DFT results

- divanadium hydride (V2H) [C222]: DFT-PBEsol net spin moment 0.00 μ_B/atom
- Ca3YSi4 [Pmm2]: DFT (r2SCAN) (remark: the magnetic order is undecided) net spin moment 0.10 μ_B/atom
- Sc3Zr5Ti [P-62m]: DFT-PBEsol net spin moment 0.00 μ_B/atom
- Sc2PtAuSnSb [Pmm2]: hybrid DFT (HSE06) net spin moment 0.00 μ_B/atom
- As2TeS2 [C2]: r2SCAN+rVV10 net spin moment 0.00 μ_B/atom
- BiSc2Te2 [R-3m]: DFT (r2SCAN) net spin moment 0.00 μ_B/atom
- calcium metatantalate (CaTa2O6) [P4_2/mnm]: DFT (r2SCAN) net spin moment 0.00 μ_B/atom
- La2SbO [P4/nmm]: r2SCAN+rVV10 net spin moment 0.00 μ_B/atom
- Y2CrO5 [Pnma]: DFT (r2SCAN) net spin moment 0.00 μ_B/atom
- AuHgCd [I4mm]: r2SCAN+rVV10 net spin moment 0.00 μ_B/atom
- Fe4CoGe2 [R-3m]: DFT (r2SCAN) net spin moment 1.59 μ_B/atom
- CaCu7O8 [P4_2/m]: r2SCAN+U net spin moment 0.06 μ_B/atom
- cubic Ag2O [Pn-3m]: r2SCAN+U net spin moment 0.00 μ_B/atom
- Tl3AsO4 [P63]: DFT (r2SCAN) net spin moment 0.00 μ_B/atom
- Ba3P [C2/m]: DFT (LDA) net spin moment 0.00 μ_B/atom
- InCrS3 [R3c]: DFT (r2SCAN) (remark: the magnetic order is undecided) net spin moment 0.60 μ_B/atom